Calculated properties

* FeNiS4 (P2/m): LDA formation energy -0.66 eV/atom
* TiCuAl4 (P4/nmm): PET-OMat-S (machine-learned potential) formation energy 0.03 eV/atom
* HfMoCo2Si2 (Pmn21): SevenNet-l3i5 (machine-learned potential) formation energy -0.74 eV/atom
* CoNi3Ge2Si2 (Pm): RPBE (remark: doubtful: it includes the strain energy of another functional's geometry) formation energy -0.34 eV/atom